Computed values

Li2NaSb (Fm-3m, no. 225), neutral point defect Na(Li), 32-atom supercell, elemental reference states by r²SCAN -> defect formation energy 0.54 eV
MoPt (P4/mmm), (101) surface, 6.8 Å film by PBEsol -> surface energy σ 2.51 J m⁻²
H4MnO2Br2 (C2/m, no. 12), neutral point defect V(H), 36 atoms/cell by DD-RSH-CAM (remark: not the ground state; doubtful) -> computed width of the largest electronic gap close to EF 3.893 eV
2H-NbS2 (P63/mmc), Re substituting for Nb, 12.5% Re by r2SCAN+D3(BJ) (remark: doubtful: the cells may differ in a second way, such as a distortion that only some of them made, so their differences needn't come from the stated change) -> average DOS within approximately ±0.4 eV of the Fermi level 0.478 states/eV per atom